First-principles data

compound, space group, system, theory, remark, e²qQ/h for ⁶⁹Ga [MHz], net unpaired spin inside the atomic Voronoi polyhedron [electrons]
wurtzite GaN, P63mc, "Co on Ga's site, charge 0, spin 2, about Cs symmetry, nucleus: Ga with 4 N at 1.94 to 1.96 Å, 3.18 Å from the atom with the most spin, mean of 2 alike", PBEsol on HSE06 geometries, not a gapped ground state in this method, 3.13, 0.011